DFT results

When Lu2HgSe2S2 (R-3m) is calculated with G0W0@r2SCAN, the calculated band gap by G0W0 is 2.58 eV.
We ran G0W0@r2SCAN on trigonal Ga₂AlSe₂S₂ (No. 164) and found that its calculated band gap by G0W0 is 2.86 eV.
When orthorhombic La₂HfO₅ (No. 62) is calculated with G0W0@r2SCAN, the calculated band gap by G0W0 is 6.09 eV.
We ran G0W0@r2SCAN on tetragonal SrCa₃O₂(O₂)₂ (No. 129) and found that its calculated band gap by G0W0 is 5.75 eV.
When trigonal Ca₃OBr₆ (No. 147) is calculated with G0W0@r2SCAN, the calculated band gap by G0W0 is 6.13 eV.
When rhombohedral YSc(BO₃)₂ (No. 148) is calculated with G0W0@r2SCAN, the calculated band gap by G0W0 is 8.03 eV.
We ran G0W0@r2SCAN on KNa2BiO4 (P2/c) and found that its calculated band gap by G0W0 is 3.20 eV.
When rhombohedral trisodium borate (No. 167) is calculated with G0W0@r2SCAN, the calculated band gap by G0W0 is 5.95 eV.
We ran G0W0@r2SCAN on rhombohedral Cs₁₂HfSiTe₂F₁₆ (No. 166) and found that its calculated band gap by G0W0 is 4.88 eV.
When rhombohedral TlSbO₃ (No. 148) is calculated with G0W0@r2SCAN, the calculated band gap by G0W0 is 4.05 eV.
When rhombohedral La₃BiO₆ (No. 148) is calculated with G0W0@r2SCAN, the calculated band gap by G0W0 is 4.45 eV.
We ran G0W0@r2SCAN on hexagonal beryllium polonide (No. 186) and found that its calculated band gap by G0W0 is 2.77 eV.